DFT results

Compound; Space group; System; Theory; Remark; Result
HfZr3O8; P1, no. 1; vacant Hf site; HSE06 hybrid DFT; further charges may be stable; "(2-/-) charge transition level above the VBM 1.80 eV; (2-/-) charge transition level below the CBM 3.76 eV; (4-/2-) charge transition level above the VBM 1.92 eV; (4-/2-) charge transition level below the CBM 3.63 eV"
CsCuUTe3; Cmcm, no. 63; -; r2SCAN+rVV10; -; enthalpy of formation -0.97 eV per atom